TASK gives interstitial H near the interface of amorphous Al2O3 on bixbyite In2O3(001) (4.9 Å into the amorphous Al2O3 from interface 2, bonded to 1 O at charge +1, bonded to 2 Al at charge -1) (remark: one site in one model; a metastable level in HSE06; its depth differs with its charge; the same calculation in HSE06 missed its lab check) a transition level above valence band of bixbyite In2O3 (0/-1) of 1.63 eV.